| Compound | Symmetry | Case | Functional | Remark | Result |
|---|---|---|---|---|---|
| Al5BN3As3 | #156 | point defect O_{N} (site 1 of 3), 1/12 substitution | DFT (PBEsol) | - | DOS within ~0.4 eV of EF 0.155 states/eV per atom |
| Cu3AsSe4 | #121 | - | HSE06 hybrid DFT | - | DOS within ~0.4 eV of EF 0.116 states/eV per atom |
| La2Ni4AuSb3 | P-4m2 | - | r²SCAN+rVV10 | - | DOS within ~0.4 eV of EF 0.543 states/eV per atom |
| BaAu2P4 | #70 | (100) facet, d_slab = 6.5 Å | HSE06 hybrid DFT | doubtful | E_vac − EF 4.2 eV |
| Ni4Zn | #87 | (110) facet, d_slab = 11.7 Å | DFT-LDA | doubtful: it includes the strain energy of another functional's geometry | surface energy σ 3.0 J/m2 |
| rhombohedral BaBiO3 | R-3 | K substituting for Bi (site 2 of 2), 1 in 8 | HSE06 hybrid DFT | - | substitution energy E_sub 1.2 eV |
| Pd3Te4 | #12 | neutral point defect Va_{Pd} (7-fold site), 28 atoms/cell | DFT (PBEsol) | - | DOS within ~0.4 eV of EF 0.513 states/eV per atom |
| Ga3NPAs | #156 | neutral point defect Va_{Ga} (site 4 of 6), 36 atoms/cell | DFT (PBEsol) | doubtful | total magnetization of the cell 0.998 μB |
| CuCr5Se8 | I-4m2 | Co substituting for Cr (4-fold site), 1 in 10 | HISS | - | DOS within ~0.4 eV of EF 0.172 states/eV per atom; DOS spin polarization near EF 70.44 %; total magnetization of the cell 29 μB; maximum local spin moment 3.533 μB |
| alpha-copper(II) orthovanadate | #2 | point defect Al_{Cu} (4-fold site), 1/6 substitution | r2SCAN meta-GGA | - | total magnetization of the cell 4 μB; maximum local spin moment 0.637 μB |
| MgPb3S3Se | #8 | (010) facet, d_slab = 4.1 Å | HISS | - | theoretical electronic band gap 3.0 eV |
| ZrPd3Ge2 | #26 | point defect Na_{Zr}, 1/4 substitution | r2SCAN meta-GGA | - | a-axis lattice constant 3.688 angstrom; b-axis lattice constant 7.889 angstrom; unit-cell parameter c 6.767 angstrom; average nearest-neighbor distance at the 13-coordinate dopant site 2.981 angstrom; relative change in mean atomic volume -0.400 % |
| lead hafnate (PbHfO3) | #11 | (010) facet, d_slab = 6.9 Å | PET-MAD-S 1.6 (machine-learned potential) | - | surface energy σ 0.9 J/m2 |
| NaC | Immm | (010) surface, 10.8 Å film | HSE12 | - | theoretical minimum direct band gap 4.964 eV |
| Si2CGe | C2 | (100) surface, 17.2 Å film | DFT (PBEsol) | - | electron affinity 4.8 eV |
| Ti2Co | - | (001) film, parent-cubic {100} orientation, thickness of about 10 Å, with replacement of the outermost titanium by vanadium | HSE12s | - | E_vac − EF 4.0 eV |
| Ta5Pt | Cmmm | (010) surface, 13.5 Å film | rMS-RPBEl | - | theoretical electronic band gap 0.0 eV |
| Ba2Bi2O7 | #74 | point defect Sb_{Bi} (site 1 of 2), 1/8 substitution | TM | doubtful: it includes the strain energy of another functional's geometry | substitution energy E_sub -2.4 eV |
| La2RhAu3Zn4 | #115 | neutral point defect Zn_{Au} (4-fold site), 30 atoms/cell | HSE06 hybrid DFT | - | DOS within ~0.4 eV of EF 0.482 states/eV per atom |
| B11 TiAg | P4/nmm | - | MS-PBEl | - | DOS within ~0.4 eV of EF 0.525 states/eV per atom |
| ScTiIrNi | #216 | (110) facet, d_slab = 6.6 Å | r²SCAN+rVV10 | - | E_vac − EF 4.1 eV |
| dizirconium silicide (Zr2Si) | #140 | - | DFT (PBEsol) | - | DOS within ~0.4 eV of EF 0.610 states/eV per atom |
| Sc5AlN6 | #47 | neutral point defect Va_{Al}, pure-element reservoirs, 48-atom supercell | DFT-LDA | doubtful: it includes the strain energy of another functional's geometry | defect formation energy 7.5 eV |
| Mn4Ga4AlIn3 | #44 | - | r2SCAN meta-GGA | not the ground state; doubtful | compression modulus 61 GPa |
| A15 trivanadium silicide | #223 | point defect Ga_{Si}, 1/8 substitution | DFT (PBEsol) | - | DOS within ~0.4 eV of EF 1.252 states/eV per atom |
| La2Ta4Si3GeC2 | #107 | - | PET-MAD-S 1.6 (machine-learned potential) | - | mean atomic volume 18 Å³ per atom |
| Hf4PtGa3 | #25 | neutral point defect Ga_{Pt}, pure-element reservoirs, 32-atom supercell | DFT-LDA | doubtful: it includes the strain energy of another functional's geometry | defect formation energy 1.1 eV |
| Li2HgBr4 | #82 | - | r2SCAN meta-GGA | - | polycrystalline shear modulus in the Voigt-Reuss-Hill approximation 5.40 GPa; polycrystalline Young's modulus (Hill) 14.30 GPa; C11 17.31 GPa; C12 12.76 GPa; C13 11.18 GPa; C33 17.33 GPa |
| Hf4CuS8 | #119 | neutral point defect Va_{S} (3-fold site), pure-element reservoirs, 26-atom supercell | SevenNet-l3i5 (machine-learned potential) | - | defect formation energy 3.9 eV |
| In4AlAs3Sb2 | Cm | (010) surface, 8.7 Å film | r2SCAN meta-GGA | - | theoretical minimum direct band gap 1.262 eV |
| La2Pd4AuSb3 | #21 | point defect Li_{Pd} (site 2 of 3), 1/12 substitution | DFT (PBEsol) | - | DOS within ~0.4 eV of EF 0.438 states/eV per atom |
| RbKZn2P2 | #164 | - | SCAN+rVV10 | - | electron effective mass 0.17 m_e |